With r2SCAN+rVV10, we obtain for La6GeSi2Br3 (space group C2/m) a hyperbolic window width of 0.00 eV and a mean interband ε″ (800–2500 nm) of 5.3.
Calculations on LaMg2Ag (space group Cmcm) with r2SCAN meta-GGA yield a hyperbolic window width of 0.00 eV and a mean interband ε″ (800–2500 nm) of 39.
Calculations on MgHf5Pd6 (space group Immm) with r2SCAN meta-GGA yield a hyperbolic window width of 0.00 eV and a mean interband ε″ (800–2500 nm) of 40.
Calculations on RbCo2As2 (space group I4/mmm) with r2SCAN meta-GGA yield a hyperbolic window width of 0.05 eV and a mean interband ε″ (800–2500 nm) of 10.